DFT results

crystal & space group & system & theory & calculated bandgap [eV] \\
\hline
CdZn$_{7}$Se$_{2}$Te$_{6}$ & Pmm2 & ε$_{biax}$ = +1.6% in the (010) plane & hybrid DFT (HSE06) & 1.76 \\